Computed values

the aqueous cleavage of the Ge-Si bond of Ge(SiH3)2F-SiH3 (a cluster model of SiGe) by OH⁻, 3 further explicit waters, etchant at 1 mol/L, associative path by ωB97M-V/C-PCM//B3LYP-D4 (remark: this method missed its lab check; no saddle was found, so a constrained structure stands in for it) → ΔG‡(TS2) with respect to the separated reactants for Ge–Si bond scission at 25 °C 80.2 kJ/mol
aqueous-phase reaction Al(OH)₂(H₂O)-NHAl(OH)₂(H₂O) + H2C2O4 breaking the Al-N bond (cluster model of AlN), with 3 extra explicit water molecules and 1 M etchant, route where the new group first attaches to the metal by LC-ωPBE-D3(BJ)/SMD//B3LYP-D4 (remark: this method missed its lab check; no saddle was found, so a constrained structure stands in for it; includes the metal's uptake of water; the metal may hold too few waters; forms with a further bridge, which can be much lower, were left out) → ΔG(separated reactants → transition state 2) for forming the Al–O bond at 25 °C -28.4 kJ/mol
the aqueous cleavage of the Si-O bond of SiF3-OSiH3 (a cluster model of SiO2) by HF, no further explicit waters, etchant at 1 mol/L, associative path by r2SCAN-D4/SMD//B3LYP-D4 (remark: this method missed its lab check; no saddle was found, so a constrained structure stands in for it; in ωB97M-V/SMD it lies below a neighboring minimum, so is no barrier from that side) → ΔG‡(TS2) with respect to the separated reactants for Si–O bond scission at 25 °C 12.0 kJ/mol
Y-O bond breaking by HF(aq) plus H₃O⁺(aq) in Y₂O₃ modeled as an YCl₂(H₂O)-OY(OH)₂(H₂O) cluster, 3 additional explicit water molecules, 1 M preassociated etchant, incoming ligand binds to the metal first by r2SCAN-D4/SMD//B3LYP-D4 (remark: this method missed its lab check; includes the metal's uptake of water; the metal may hold too few waters; forms with a further bridge, which can be much lower, were left out) → ΔG‡(TS2) with respect to the separated reactants for Y–O bond scission at 25 °C -177.6 kJ/mol, relative free energy of the product complex (PC) at 25 °C, with the sum of the isolated reactants set to zero -198.3 kJ/mol